First-principles data

- Sr3WO6 [#14]: HSE06 theoretical band gap 4.5 eV
- IrPdPt [#164]: r²SCAN+rVV10, from the optical spectrum conduction-electron plasma energy 7.05 eV
- PbS2 [#164]: r²SCAN+rVV10 theoretical band gap 0.4 eV
- CsAgCuTaTe4 [#40]: r²SCAN theoretical density 5.86 g cm⁻³, E_compound − E_competing phases -4 meV per atom, cohesive energy of the solid 3.64 eV per atom
- TiTc2Si [#225], spin-orbit: if heavy: r²SCAN with the coupling to phonons electronic heat capacity coefficient calculated with r2SCAN, after any correction for spin-orbit interaction 15.05 mJ/(mol K²)
- CaGa2N2 [#194], (10-10) facet: r²SCAN VBM depth below vacuum 2.6 eV
- Ir2Pt6BeSi3 [#216]: r²SCAN theoretical density 15.49 g cm⁻³, E_compound − E_competing phases 21 meV per atom, cohesive energy of the solid 6.22 eV per atom, DOS at the Fermi level 0.31 per eV per atom
- CsZnSF [#63]: HSE06 atomic volume 25 Å3/atom
- Ca3Ta4O12F2 [#166]: r²SCAN net magnetic moment μ 0.0 Bohr magnetons per atom
- ZrSnTe3 [#70], (111) facet: r²SCAN VBM depth below vacuum 5.1 eV
- BaOs2Si2 [Pnma], (100) surface: r²SCAN workfunction 1.9 eV
- Ag2HgNi2O6 [#12], temperature: 300: Boltzmann equation in PET-MAD, on a structure that the potential relaxed and DFT didn't average lattice thermal conductivity at room temperature from the Boltzmann transport equation with a machine-learned potential 13.11 W/m·K, lattice thermal conductivity along the most conductive direction at room temperature from the Boltzmann transport equation with a machine-learned potential 17.83 W/m·K, phonon thermal conductivity κ_ph in the direction where it is lowest, from the Boltzmann equation with an ML potential at room temperature 9.24 W/m·K, κ_L anisotropy (max/min) at room temperature from the phonon BTE with an ML potential 1.93, directionally averaged lattice thermal conductivity κ_L of the isotopically pure crystal at room temperature from the phonon BTE with an ML potential 13.33 W/m·K, mean relative phonon linewidth at room temperature (BTE, machine-learning potential) 1.13 %